DFT results

PBEsol predicts that La2In3Sn [Cm] has a lowest optical phonon at the zone centre (negative if imaginary) of 52.19 cm⁻¹, an electron-phonon coupling constant λ of 0.348 and an electrons' mean free path at 300 K of 5.509 nm.